{"formula": "Hf5SiN8", "sg": "I-4", "xc": "LDA", "calculated VBM–CBM gap [eV]": 1.75}
{"formula": "Fe2Pd", "sg": "C2/c", "xc": "EAM (force field)", "bulk elastic modulus [GPa]": 158}